- amorphous In-Zn-O with In:Zn = 1:5, H atom (neighbours Zn at 1.58 Å (which has 3 O), Zn at 1.90 Å (4 O); nearest O at 2.49 and 2.51 Å) at interstitial H (charge -1; as H on metal; nearest metals Zn at 1.6 Å, Zn at 1.9 Å, Zn at 2.4 Å, Zn at 2.4 Å and Zn at 2.9 Å): r2SCAN meta-GGA (remark: such values missed their lab check, which had only other elements; a learned potential made the glass; usually not the lowest form at this charge) quadrupole coupling C_Q of ²H 0.065 MHz, field-gradient asymmetry η 0.19
- an α-In2Se3-type monolayer of Ga2Se3, at +2% biaxial strain, uniform polarization reversal at fixed lattice: r2SCAN meta-GGA (remark: not checked against measurements) switching barrier 15.72 meV per 5-atom cell
- HF on N/Ru(0001) at an N precoverage of 5.9 atoms/nm², lateral cell area: 1.02 nm²: rev-vdW-DF2 (remark: this method missed its lab check on clean surfaces) adsorption energy (negative if bound) -0.37 eV, change in adsorption energy from the clean surface (positive if weaker) -0.16 eV
- COOH(ads) → CO$_2$(ads) + H(ads) on IrAl(110) with mixed Al/Ir termination: harmonic transition-state theory on rev-vdW-DF2 (remark: this method missed its lab check on barriers) log10 of the forward rate constant in s⁻¹ (200 °C) 5.8, log10 of the forward rate constant in s⁻¹ (300 °C) 7.1, log10 of the forward rate constant in s⁻¹ (400 °C) 7.9, log10 of the backward rate constant in s⁻¹ (300 °C, per site at unit coverages) 6.2
- a-InGaZnO$_4$ at a low density of 4.75 g/cm³, O atom (bonded to 1 In, 1 Ga and 1 Zn; 3.28 Å from the defect) at interstitial H (charge -1; as H on metal; nearest metals Ga at 1.6 Å, Zn at 2.4 Å, Ga at 3.3 Å, Zn at 3.4 Å and Zn at 3.5 Å): HSE06 on r2SCAN geometries (remark: such values missed their lab check; a learned potential made the glass; usually not the lowest form at this charge) quadrupole coupling C_Q of ¹⁷O 4.27 MHz
- wurtzite AlN with Ca on 4.17% of the cation sites and V on 2.08% of the cation sites, stress-free, one quasi-random Al45Ca2VN48 cell, single domain: HSE06 hybrid DFT (remark: not checked against measurements) piezoelectric constant e33 1.55 C/m², piezoelectric constant e31 -0.57 C/m², piezoelectric constant e15 -0.31 C/m², piezoelectric constant e31,f of a clamped film -1.08 C/m²
- rock-salt ZrN(001) / bcc W(110) junction, stack given from the bottom upwards, 4:6 matched surface cells, coherency strain up to 1.8%, azimuthal misorientation 11° between successive crystals' close-packed rows: RPBE (remark: the same calculation in r2SCAN missed its lab check; an idealized interface) work of adhesion (between the lower ZrN and the upper W) 1.96 J/m²
- clean (110)-oriented NiAl surface, surface Ni atom (bonded to 6 Al and 3 Ni, and to C of the adsorbate; 0.1 Å below the adsorbate-free surface's top heavy atom; one of 2 alike) beside reacted Cr(CO)6 (split into C5CrO5 (on Al and Ni) and CO (on Ni)), θ = 1.08 nm⁻²: r2SCAN on r2SCAN+rVV10 geometries (remark: other products may be lower) Bader charge of Ni (ground state) -1.16 e, Bader charge of Ni (with the core hole, counting its charge) -0.56 e, range of the initial-state Ni 2p3/2 shifts over the like atoms (highest less lowest) 0.08 eV
- zinc-blende GaP in F-43m, interstitial H, charge -1, atom: Ga with 1 H at 1.73 Å and 4 P at 2.35 to 2.68 Å, 1.7 Å from the defect: r2SCAN meta-GGA Bader charge of Ga (ground state) 0.88 e, change in the Bader charge of Ga (from the perfect crystal) 0.08 e
- zinc blende boron phosphide in F$\bar{4}$3m, $\mathrm{W_{B}}$ center, charge state +1, 2 unpaired electrons: HSE06 hybrid DFT (remark: from a small supercell, whose images affect the defect strongly) on-site force constant of W (in any direction) 26.9 eV/Å²
- layered hexagonal (held flat) AlN with La on 16.7% of the cation sites, clamped to the wurtzite phase's (0001) plane at -1% biaxial strain, one quasi-random Al40La8N48 cell: DFT-LDA (remark: not checked against measurements) energy relative to the wurtzite film 458.4 meV per formula unit
- reaction Sc(CH3NC(CH3)NCH2)* → Sc* + CH3NC(CH3)NCH2* on Al/Sc-terminated Al3Sc(111) precovered with 12.1 N per nm², lateral cell area: 1.16 nm²: optB88-vdW//rev-vdW-DF2 (remark: the same calculation in rev-vdW-DF2 missed its lab check on clean surfaces' barriers; the surface itself rearranges; the layer rearranges into a higher form than its reference, and a lower one may exist; the layer has a lower arrangement that the search missed; counts from the reactant's rearranged layer; the top may be too high, as its layer is in a higher form than the reactant's; may include a further rebuilding of the surface; only an estimate, as no saddle converged) reverse activation barrier from the separately adsorbed products 1.94 eV
- bare Rh(111), C atom (in C4H4S; bonded to H and C, and to 2 Rh of the surface) of reacted thiophene (rearranged), coverage 1.01 per nm²: r2SCAN on r2SCAN+rVV10 geometries (remark: other products may be lower) Bader charge of C (ground state) -0.16 e, Bader charge of C (with the core hole, counting its charge) -1.00 e, adsorbate's gain of Bader electrons with the core hole (which overstates the charge transfer) 1.10
- surface-fluorinated α-Al$_2$O$_3$(0001), 10.2 F nm⁻², reaction Al(Me2amd)2* + F* → Al vacancy + AlF(Me2amd)2(g) (Me2amd = N,N'-dimethylacetamidinate) at a top Al atom (originally bonded to 3 F and 3 O), on a reconstructed surface, cell area 1.37 nm²: RPBE//r2SCAN+rVV10 (remark: not checked against measurements; the starting site has a lower form; the surface has many rebuilt forms, and lower ones may exist) desorption energy of the etch product 2.40 eV
- clean Si(001)-(2×1), reaction Ga(C2H5)3(g) → Ga(C2H5)2* + C2H5* (dissociative adsorption; the two halves go to facing atoms of two dimer rows) at whichever two nearby dimer atoms give the lowest path (bare Si and bare Si), lateral cell area of 2.36 nm²: r2SCAN+rVV10 zero-point correction to the adsorption energy before reaction 0.01 eV
- polar orthorhombic (Pca21) ZrO2 with Al on 9.38% of the cation sites and V on 9.38% of the cation sites, stress-free, one quasi-random Zr26Al3V3O64 cell, single domain, axis 1 the long one and 3 along the polarization as counted from fluorite: r2SCAN+rVV10 (remark: not checked against measurements; the polar phase is strongly distorted) piezoelectric constant e31 -2.87 C/m², piezoelectric constant e32 -2.54 C/m², piezoelectric constant e15 -0.91 C/m², piezoelectric constant e24 1.17 C/m²
- hydroxylated α-cristobalite SiO$_2$(101) (single silanols, 4.9 OH/nm²), Ge atom (in Cl3GeH2HfO3; bonded to 3 O, and to O of the surface) of the adsorbed product of the step Ge-O-H* + HfCl4 → Ge-O-HfCl3* + HCl (earlier: GeCl4 binds at O-H and loses Cl as HCl, then H2O replaces the grafted group's Cl with OH, releasing HCl (three times)), θ = 0.61 nm⁻²: r2SCAN ΔSCF on r2SCAN+rVV10 geometries (remark: not checked against measurements; a 3p hole stands in for the 3d one; the product may have lower forms) core-level Ge 3d5/2 binding-energy shift (relative to Ge bonded to 4 Cl in gaseous GeCl4) -1.61 eV, initial-state part of the Ge 3d5/2 shift (relative to Ge bonded to 4 Cl in gaseous GeCl4) -1.29 eV, final-state (screening) part of the Ge 3d5/2 shift (relative to Ge bonded to 4 Cl in gaseous GeCl4) -0.32 eV
- the gas-phase dissociative ionization e⁻ + RuEt → Ru⁺ + C2H5 + 2 e⁻: B2GP-PLYP-D3(BJ)//ωB97X-D3(BJ) (remark: not checked against measurements; a species has a lower, rearranged form; an atom's spin-orbit lowering may be too small) thermochemical threshold energy at 0 K 9.24 eV
- pristine Mo(110), MoCl5 adsorbed on a full inhibitor layer of tris(dimethylamino)(methyl)silane (bound by SiMe(NMe2)3 → SiC5H15N2* + C2H6N*; 1.3 per nm²), less one molecule per cell,, slab cell with a surface area of 1.54 nm²: transition-state theory on r2SCAN+rVV10 (remark: not checked against measurements; with estimated vibrations) Arrhenius activation energy of molecular desorption (400 °C) 7.08 eV, log10 of the prefactor of molecular desorption in s⁻¹ (400 °C) 18.1, log10 of the rate constant of molecular desorption in s⁻¹ (250 °C) -50.2, log10 of the rate constant of molecular desorption in s⁻¹ (400 °C) -34.9, log10 of the rate constant of molecular desorption in s⁻¹ (550 °C) -25.3
- diamond (111) face with all other surface sites capped by H atoms, reaction C2H4(g) → C2H4* (addition to dangling bonds; one C atom bonds to each site) at two neighbouring top atoms (bare C and bare C), lateral cell area of 0.88 nm²: rev-vdW-DF2//r2SCAN+rVV10 (remark: not checked against measurements; a structure isn't fully relaxed; its electronic state is in doubt) reaction energy (from the separated reactants to the product) -4.13 eV
- substrate-free HfO$_2$ film 5 cation layers thick, cut parallel to the (111) plane of the non-polar Pbcn crystal, orientation referred to a 4.9 Å × 5.7 Å × 5.2 Å cell, in-plane strain ε$_{xx}$ = ε$_{yy}$ = -3%, uncovered faces: LDA on r2SCAN+rVV10 geometries (remark: not checked against measurements; the film left that phase as it relaxed, and what it became depends on the search) excess energy per surface area (mean of both faces, relative to the equally strained crystal) 1.135 J/m², energy relative to the bulk monoclinic (P21/c) phase without strain 534.0 meV per cation, magnitude of the difference between its faces' vacuum levels 0.00 eV
- pristine Ir(111), HfCl4 adsorbed, slab cell with a surface area of 1.02 nm²: r2SCAN+rVV10 change in the cell's dipole moment on adsorption (positive if its positive end points outward) 0.01 e Å, change in work function on adsorption -0.03 eV, zero-point correction to the adsorption energy 0.02 eV, harmonic entropy of adsorption (250 °C, 1 bar) -184 J/(mol K)
- breaking of the Ti-O bond by H$_3$PO$_4$(aq) in titanium silicate modeled as the cluster Ti(OH)$_3$-OSi(OH)$_3$, 3 added explicit waters, c(etchant) = 1 mol/L, via initial addition of the new group to the metal: B3LYP-D4/C-PCM (remark: this method missed its lab check; the metal has fewer neighbors than in many solids, so may react far more easily than its film; the metal may hold too few waters; ωB97M-V's barriers on metals are below measured ones; forms with a further bridge, which can be much lower, were left out) Gibbs energy rise at 25 °C (between the two points that set ωB97M-V's barrier) 25.5 kJ/mol
- intermediate in the aqueous cleavage of the Ga-P bond of Ga(OH)2(H2O)-PH2 (a cluster model of GaP) by acid hydrolysis with H3O⁺, 1 further explicit water, etchant at 1 mol/L, hydrolysis; at this point: with the bond whole and no new group other than water on the metal: ωB97M-V/SMD//B3LYP-D4 Ga-P Wiberg bond order (bond to the leaving group) 0.67, intrinsic atomic orbital charge on the central Ga 1.27 e, intrinsic atomic orbital charge on the leaving P 0.31 e
- gaseous IrI(CO)⁺, doublet, cation of: carbonyliodoiridium: ωB97X-D3(BJ) zero-point energy 0.252 eV
- the reaction WO2Cl2* + Al* → WO2Cl* + AlCl* on W(110): optB88-vdW//rev-vdW-DF2 (remark: this method puts whole depositions too far uphill; a pose with a barely broken bond is lower) reaction energy (each species adsorbed separately) -0.53 eV
- C11b WSi$_2$ (112)[1$\bar{1}$0] symmetric tilt grain boundary containing interstitial C, preferred segregation site, areal solute density 1/0.82 nm⁻²: r2SCAN meta-GGA shortest C-W distance from the solute 2.10 Å, shortest C-Si distance from the solute 2.31 Å, Voronoi volume of the C solute 10.9 Å³
- gaseous Co(CF3)(CO)4: PBE0-D3(BJ) shortest Co-C distance (centre to ligand) 1.796 Å, longest Co-C distance (centre to ligand) 1.972 Å, intrinsic atomic orbital charge on the central Co 0.66 e, Bader charge on the central Co 0.65 e
- the gas-phase dissociative ionization e⁻ + SbH2(SiMe3) → SbH(SiMe3)⁺ (rearranged) + H + 2 e⁻: r2SCAN-D4//ωB97X-D3(BJ) (remark: not checked against measurements) thermochemical threshold energy at 0 K 10.25 eV
- interstitially incorporated Ga in amorphous In$_2$O$_3$, E$_F$ at midgap: HSE06 on r2SCAN geometries (remark: not checked against measurements; a learned potential made the glass) most stable charge state 3 e
- clean copper (111) surface, ordered monolayer of the sulfonic acid C12H26O3S (R-SO3H → RSO3* + ½ H2, R = dodecyl), areal density 3.64 nm⁻², 1-molecule supercell: optB88-vdW on rev-vdW-DF2 geometries (remark: this kind of calculation missed its lab check; such changes were mostly too negative; noisy by about 0.05 eV) change in work function on coating -0.26 eV
- CHNH$_2$(ads) → CHNH(ads) + H(ads) on TiN(100) with mixed N/Ti termination: RPBE//rev-vdW-DF2 (remark: not checked against measurements) reaction energy (each species adsorbed separately) 0.05 eV